| formula | case | functional | remark | result |
|---|---|---|---|---|
| gas-phase dissociative ionization e⁻ + Si(SiMe3)F3 → Si(SiMe3)F2⁺ + F + 2 e⁻ | - | r2SCAN-D4//ωB97X-D3(BJ) | not checked against measurements | thermochemical threshold energy at 0 K 13.56 eV |
| Cl on O's site in a stack of amorphous SiO2 between Mo(110) electrodes with 1.8 more O per nm² | 2.0 Å from the electrode's outer plane at interface 1, at a site bonded to 2 Mo + 1 Si, 8.9×10¹³ per cm² | PBEsol | one site in one model; the defect moves or rebonds away from this site; includes another atom's leaving its site; includes a wider rearrangement of the stack; not checked against measurements | formation energy at the electrode's Fermi level (against Cl2 molecules and O2 molecules) 1.46 eV |